LiPdH2 (#123) by r2SCAN meta-GGA → E_f -0.35 eV atom⁻¹
NaSn2As2 (R-3m) by r2SCAN+rVV10 → E_f -0.33 eV atom⁻¹
digallium tritelluride (#9), temperature: 600, bands: hse06, carriers: holes, doping: 19 by AMSET without the carriers' screening of phonons (r2SCAN's bands fitted to HSE06's, with spin-orbit coupling) → thermoelectric power from AMSET for 10¹⁹ holes/cm³ at 600 K 298 μV/K, AMSET best-axis power factor S²σ at optimal hole doping at 600 K 13.2 μW/(cm K²), p-type power factor anisotropy at 600 K (AMSET, best-axis peak over worst-axis value at the same doping) 3.6
Ag3Au3Ge4Si6P12(0001) surface (#160) by r2SCAN meta-GGA (remark: may be polar) → surface formation energy 1.06 J m-2